Calculated properties

crystal  space group  system  theory  result  experiment
HfSnSe4  Cm  -  PBEsol  near-Fermi-level density of states (DOS, window half-width ≈ 0.4 eV) 0.383 states/eV per atom  -
AsCl9Cs3Sb  No. 156  -  PBE  effective mass of electrons 0.72 mₑ  -
trigonal Se  No. 154  -  rVV10  hole effective mass mh* harmonically averaged over directions 0.296 mₑ  hole mass = 1.4 m_e (trigonal, density-of-states)
CNZr2  No. 12  -  PBEsol  mean atomic volume 12.4 Å³/atom  -
HfO4Si  No. 119  -  LDA  lowest q = 0 optical phonon frequency ν_opt (minus sign if imaginary) 179.0 cm-1; average high-frequency dielectric constant 3.888; long-wavelength refractive index n∞ averaged over polarisation directions 1.972; linear birefringence (e-ray index minus o-ray index) 0.038  HfO4Si (phase not stated): electronic permittivity = 3.8
NiAs-type CrTe  -  +2% axial strain in the [11-20] direction  r2SCAN  near-Fermi-level density of states (DOS, window half-width ≈ 0.2 eV) 0.356 states/eV per atom; average vF 4.160 10⁵ m/s; spin polarization P close to the Fermi level 99.88 %; largest atomic spin magnetic moment 3.848 μ_B; E_strain 1.241 meV atom⁻¹; uniaxial stress (tension positive) 0.910 GPa  unstrained CrTe (NiAs type, P63/mmc): ordered moment = 2.45 μB (for Cr)
B11 AgTi  No. 129  +1.5% strain along [100], no Poisson relaxation  PBEsol  mean nearest-neighbour (NN) spacing 2.824 Å; minimum first-shell distance around Ti 2.775 Å; longest Ti–X distance (X = first-shell neighbor) 2.916 Å  -
ordered Al0.5Ga0.5F3  No. 148  +1.5% biaxial strain parallel to (0001)  HSE06@PBE  calculated Eg^dir 7.973 eV  -